First-principles data

amorphous SiO2 with a surface OH concentration of 4.1 × 10¹⁴ cm⁻², etch step (*O)SiF3 + HF(g) + H2O(g) → *OH + H2O(g) + SiF4(g) (HF breaking the last Si-O back bond, with H2O as the proton's relay; once the site has reacted with 1 HF), site with one Si atom initially bonded to three F (1.56, 1.57, 1.57 Å) and one O (1.59 Å), 1.45 nm² surface cell by HSE06-D3(BJ)//r2SCAN+rVV10 (remark: not checked against measurements; one patch of a glass that a learned potential made; one site of one small amorphous model; the surface is metastable, as it has a lower form) → co-adsorption energy of both molecules before reaction (negative if bound) -1.31 eV, reaction energy (from the separated reactants to the separated products) -0.08 eV, reaction energy (from the separated reactants to the adsorbed products, before desorption) -0.93 eV, desorption energy of both gaseous products 0.85 eV
Si(110):H (1 H per top Si), etch step (*Si)(*SiH)2Si(OH) + H2O(g) + H2O(g) → (*SiH)2Si(OH)2 + *SiH + H2O(g) (H2O breaking the Si-Si back bond, with a second H2O as the proton's relay), 1.25 nm² surface cell by HSE06-D3(BJ)//r2SCAN+rVV10 with a ωB97M-V cluster correction (remark: not checked against measurements) → co-adsorption energy of both molecules before reaction (negative if bound) -0.74 eV, reaction energy (from the separated reactants to the separated products) -0.54 eV, reaction energy (from the separated reactants to the adsorbed products, before desorption) -0.96 eV, desorption energy of the gaseous product 0.42 eV
β-Si3N4(0001) with 6.0 NH2 and 6.0 NH per nm², reaction N-InMe2* + NH3 + NH3 → N-InMe(NH2)* + CH4 + NH3 (co-reactant's ligand exchange; following N-H* + InMe3 → N-InMe2* + CH4; the grafted In is bonded to one N and two NH2 of the surface), 1.50 nm² cell by ωB97M-V//r2SCAN+rVV10 (remark: not checked against measurements) → co-adsorption energy of both molecules before reaction (negative if bound) -0.74 eV, reaction energy (from the separated reactants to the separated products) -0.51 eV, reaction energy (from the separated reactants to the separated products, at the best site found) -0.62 eV, reaction energy (from the separated reactants to the adsorbed products, before desorption) -1.18 eV, desorption energy of both gaseous products 0.67 eV